According to r2SCAN, a Zn atom (bonded to 3 O; 3.43 Å from the defect) at an O vacancy holding one H (charge +1; as H on metal; the missing O was bonded to 1 Ga and 2 Zn; nearest metals Ga at 1.8 Å, Zn at 1.9 Å, Zn at 2.1 Å, Zn at 2.9 Å and Ga at 3.3 Å) in amorphous In-Ga-Zn oxide (In:Ga:Zn = 2:1:3) (remark: such values missed their lab check; a learned potential made the glass) has a nuclear quadrupole coupling constant C_Q of ⁶⁷Zn of 51.1 MHz and an asymmetry ηQ of the quadrupole coupling tensor of 0.09.

At the PBEsol level, the band of the O-H stretch of hydrogen-bonded OH bonded to two Zr (one mode per cell) at the reacting site after the step O-H* + HfCl4 → O-HfCl3* + HCl on OH-terminated monoclinic ZrO2(001) (7.5 bridging OH nm⁻²) (1.1 nm² surface cell) (remark: the product may have lower forms) shows a mean length of the bonds involved in the stretch of 1.021 Å.

At the r2SCAN level, an Ar_{i} center in TaC (Fm-3m, no. 225) (other low-energy position, Ar in place of a host C pushed off-site, Ar neighbors Ta ×6 and C ×6, Ar offset 0.40 Å from the nearest regular C lattice site) shows a lowest of the three local vibrational mode energies of Ar (host atoms fixed) of 36 meV, an Ar vibrational energy ħω (middle of three modes, frozen host lattice) of 38 meV and a ħω_max of the three Ar modes (fixed host) of 44 meV.

At the r2SCAN+rVV10//rev-vdW-DF2 level, the reaction SiH3Cl* → SiH3* + Cl* on Si-terminated CoSi2(111) precovered with 1.3 iPr-amd per nm² (1.49 nm² cell, iPr-amd: N,N'-diisopropylacetamidinate) (remark: the same calculation in rev-vdW-DF2 missed its lab check on clean surfaces' barriers; the clean surface's cell may differ in width; it binds differently on the clean surface) shows a change in apparent activation energy relative to the clean surface, both measured from the gas phase of -0.10 eV.

At the transition-state theory on r2SCAN+rVV10 level, the reaction Ge-Se + H2S → Ge-SH + H-Se of one molecule with one Ge-Se bond in amorphous phase of GeSe2 (for cleavage of one 2.44 Å bond selected for a low transition-state energy, where the attacked Ge has 2 Se neighbors and the departing Se has 2 Ge neighbors, with an Ge–Se–Ge angle of 94°) (remark: not checked against measurements; a learned potential made the glass; the attacked bond doesn't fully break; no tunnelling or back reaction) shows a decadic logarithm of the kinetic prefactor in s⁻¹ with the zero-point vibrational term at 25 °C of 14.0, a log10 of the rate constant in s⁻¹ from the pre-reaction complex at 400 °C of 9.3, a base-10 logarithm of the per-bond reaction rate in s⁻¹ under equilibrium with the gas phase (p = 1 bar, T = 400 °C) of 2.1, a decadic logarithm of the kinetic prefactor in s⁻¹ with the zero-point vibrational term at 400 °C of 13.1, a log10 of the rate constant in s⁻¹ from the pre-reaction complex at 900 °C of 10.7 and a base-10 logarithm of the per-bond reaction rate in s⁻¹ under equilibrium with the gas phase (p = 1 bar, T = 900 °C) of 3.6.

According to TASK on r2SCAN geometries, Al-site-doped AlSb (F-43m) with 2.7×10²⁰ C atoms per cm³ (1.56% of that sublattice) (regular array of uncharged dopant atoms, r2SCAN+rVV10-optimized cell of the undoped host, spin-orbit effects omitted) (remark: not checked against measurements; one dopant per cell can't show mixed charge states) has a number of free carriers each dopant contributes to the host bands of 0.00.

According to r2SCAN with a full core hole, an O atom (neighbours Ga at 1.86 Å (which has 4 O), In at 2.05 Å (5 O), Ga at 2.23 Å (5 O)) in amorphous In-Ga-Zn oxide (In:Ga:Zn = 2:3:1) (defect-free, quenched sample 6, 1 eV broadening, energy scale calibrated to ZnO's measured peak) (remark: not checked against measurements; a learned potential made the glass) has an O K-edge absorption cross section at the 1st of 3 peaks of 1.07 Mb, a σ_abs at O K-edge peak 2 of 3 of 0.85 Mb and a σ_abs at the 3rd of 3 O K-edge peaks of 0.37 Mb.

According to r2SCAN+rVV10, La-doped antipolar orthorhombic Pbca ZrO2 with 6.25% La on the cation sites and 1.56% charge-compensating O vacancies on the O sites (polar-phase (111) in-plane lattice, ε∥ = 0%, this phase in its lowest-energy epitaxial orientation, single quasirandom Zr30La2O63 supercell) has a cell volume per cation of 34.31 Å3 and a mean biaxial stress (tension positive) of 0.1 GPa.

According to r2SCAN ΔSCF on r2SCAN+rVV10 geometries, a C atom (in C6H18N3Ti; bonded to 3 H and N; one of 6 alike) of the adsorbed product of the step O-H* + Ti(NMe2)4 → O-Ti(NMe2)3* + HNMe2 on 4H-SiC(0001), with one OH on each top Si atom (coverage 1.02 per nm²) (remark: its lab check passed, but had no case like this; an idealized termination; the product may have lower forms) has a binding energy Eb of the carbon 1s level with respect to the vacuum level of the surface without adsorbates (calibrated to one measured line) of 290.45 eV, a ΔBE(C 1s) vs. the substrate peak of 2.80 eV, a C 1s initial-state shift vs. the substrate line of 1.04 eV and a final-state component of the C 1s CLS (referenced to the substrate line) of 1.76 eV.

At the r2SCAN molecular dynamics level, one impact of a neutral 25 eV Ar atom on hydroxylated monoclinic HfO2(-111), with 2.3 terminal OH, 2.3 bridging OH and 2.3 H2O per nm² (incident along the normal, aimed at a point 0.1 Å from the highest Hf atom, on a line that passes 1.78 Å from O 1.0 Å below the top and 0.10 Å from Hf 2.1 Å below the top, slab at 0 K) (remark: not checked against measurements; one trajectory, not a mean) shows a polar exit angle θf of scattered Ar, measured from the normal of 12 ° and a θ_scat of reflected Ar (measured from the incident direction) of 168 °.

At the HSE06 on r2SCAN geometries level, an O atom (bonded to 2 Ga and 1 Zn; 3.38 Å from the defect) at an O vacancy (charge +2; the missing O was bonded to 1 Ga and 3 Zn; nearest metals Zn at 2.3 Å, Zn at 2.8 Å, Zn at 3.3 Å, Zn at 3.3 Å and Zn at 3.6 Å) in non-crystalline Ga-Zn oxide of metal composition Ga:Zn = 1:2 (remark: such values missed their lab check; a learned potential made the glass; includes a lasting rearrangement of the glass) shows a ¹⁷O quadrupole coupling constant (C_Q) of 5.05 MHz.

According to rev-vdW-DF2, the reaction Al(CH3CH(CH2)CH3)(iPr-amd)* → Al(iPr-amd)* + CH3CH(CH2)CH3* on Al-terminated NiAl(100) (iPr-amd: N,N'-diisopropylacetamidinate) (remark: this method missed its lab check) has an activation energy from the adsorbed reactant of 1.44 eV.